Computed values

1. O vacancy near the interface of a-SiO$_{2}$ on ML MoS$_{2}$, at a depth of 1.8 Å in amorphous SiO$_{2}$ from interface 1: TASK (remark: one site in one model; one charge is only metastable; includes a wider rearrangement of the stack; the same calculation in HSE06 missed its lab check) transition level above valence band of monolayer MoS2 (+2/0) -0.46 eV, transition level above valence band of monolayer MoS2 (+1/0) -1.06 eV
2. a 6-atom Re cluster on Cu(100), lowest form found, unreacted with the surface: RPBE (remark: the same calculation in r2SCAN+rVV10 missed its lab check) binding energy per atom against isolated adatoms (positive if bound) 2.36 eV, energy to detach one atom as an isolated adatom 2.48 eV, energy per atom relative to the bulk metal 2.00 eV, binding energy per atom against free atoms (positive if bound) 5.05 eV, energy to split into adsorbed clusters of 4 and 2 atoms 2.36 eV, energy to split into adsorbed clusters of 3 and 3 atoms 4.42 eV
3. Cu hopping along the Ir/TiN coincidence interface (Ir(111) ∥ TiN(111), N-terminated), 16:13 heterointerface supercell, azimuthal angle 13.9°, misfit strain of 0.8% and 0.8% accommodated in TiN: RPBE (remark: the same calculation in r2SCAN missed its lab check; an idealized interface) activation energy including any defect formation (along [-101]) 1.58 eV, activation energy including any defect formation (along [1-21]) 1.58 eV, activation energy in the easiest direction minus the bulk's -2.23 eV, activation energy in the easiest direction minus the bulk's, plus the segregation energy -2.98 eV
4. hexagonal carborundum (SiC) (No. 186), substitutional F on the C site at the Si core of the vacancy Frank partial, 4H polytype, b = 1/4[0001], u = ⟨11-20⟩, stacking-fault plane (0001), lowest-energy core model found, linear defect density 1 per 12.3 Å: HSE06 on r²SCAN geometries (remark: the same calculation in r2SCAN missed its lab check in Si) binding energy to the dislocation (positive if they attract, Fermi level at mid-gap, charge 0 at the core and +1 in the bulk) 2.64 eV, binding energy to the dislocation (positive if they attract, charge +1) 2.63 eV, binding energy to the dislocation (positive if they attract, charge 0) 3.95 eV, binding energy to the dislocation (positive if they attract, charge -1) 4.86 eV
5. ($\bar{1}$11) surface of β-ZrF$_{4}$, reaction Zr(OCH3)3* + F* + CH3OH(g) → Zr(OCH3)4* + HF(g) at a top Zr atom (originally bonded to 6 F), surface unit cell of 1.80 nm²: r²SCAN+rVV10 (remark: not checked against measurements; a state may be metastable) reaction energy of the ligand's uptake 0.44 eV
6. tetragonal niobium trialuminide (NbAl$_{3}$) (No. 139), Cd diffusing by the vacancy mechanism, on the Al sublattice, in a pair with one Al vacancy: DFT (r2SCAN) (remark: not checked against measurements) solute-vacancy binding energy (positive if they attract) -0.05 eV
7. bare m-WO$_{3}$(001), band of the antisymmetric Hf-Cl stretch of Cl bonded to Hf (one mode per cell) at the reacting site after the step HfCl4 → HfCl3* + Cl*, 1.1 nm² supercell: rev-vdW-DF2 (remark: such values missed their lab check in r2SCAN+rVV10; the product may have lower forms) harmonic wavenumber 389 cm-1
8. tetragonal CuAu (No. 123), (001) cleavage, L1_0 structure, cleaved between layers 1.79 Å apart into Cu- and Au-terminated surfaces: DFT (r2SCAN) traction (at a rigid opening of 1.4 Å) 10.6 GPa, traction (at a rigid opening of 1.9 Å) 6.09 GPa, traction (at a rigid opening of 2.6 Å) 2.54 GPa, traction (at a rigid opening of 3.6 Å) 0.65 GPa
9. unfunctionalized NiAl(110), ordered monolayer of the phosphonic acid C4H11O3P (R-PO(OH)2 → RPO3H* + ½ H2, R = butyl), 4.33 molecules/nm², 1 per cell: rev-vdW-DF2 (remark: this kind of calculation missed its lab check; such tilts were far too large) tilt of the tails from the surface normal 37 degrees
10. amorphous In-Ga-Zn oxide (In:Ga:Zn = 5:1:3), O atom (bonded to 4 In; 2.89 Å from the defect) at an O vacancy holding one H (charge -1; as H on metal; the missing O was bonded to 2 In and 2 Zn; nearest metals Zn at 1.7 Å, Zn at 2.0 Å, In at 2.3 Å, In at 2.4 Å and Ga at 3.5 Å): HSE06 on r²SCAN geometries (remark: such values missed their lab check; a learned potential made the glass; it may ionize in a larger cell; metals trap two of the electrons, and in HSE06 such forms are almost never as stable as charge +1) quadrupole coupling C_Q of ¹⁷O -3.28 MHz
11. aqueous species Ba(C$_{6}$H$_{4}$O$_{2}$)(OH)(H$_{2}$O)$_{6}$⁻, distorted capped square antiprismatic, singlet, ligand bound by 2 phenolic O; ligand, in any protonation state: catecholate: ωB97M-V/SMD//B3LYP-D4 with no outer waters highest Wiberg bond order from Ba to the ligand's phenolic O 0.05, Wiberg bond order from Ba to hydroxide 0.05, highest Wiberg bond order from Ba to water 0.04
12. the gas-phase ligand exchange SnH3(CH3) + BH3 → SnH4 + BH2CH3: ωB97M-V//ωB97X-D3(BJ) Eckart tunneling factor at the highest transition state (100 °C) 1.1, Eckart tunneling factor at the highest transition state (200 °C) 1, Eckart tunneling factor at the highest transition state (300 °C) 1, Eckart tunneling factor at the highest transition state (400 °C) 1